Calculations on a (101̄0)-oriented surface of Pb₃CdS₂Se₂ [R3̄m, No. 166] (3.6 Å film) with LDA yield an ionization energy of 4.8 eV.